{"compound": "Ca₂Rh", "space_group": "I4/mcm", "system": "(101) face, 6.9 Å film", "method": "GGA-PBEsol", "surface formation energy [J/m2]": 0.8}
{"compound": "AgZnVO4", "space_group": "I-4", "system": "(100) surface, 10.1 Å film", "method": "HSE", "surface formation energy [J/m2]": 0.4}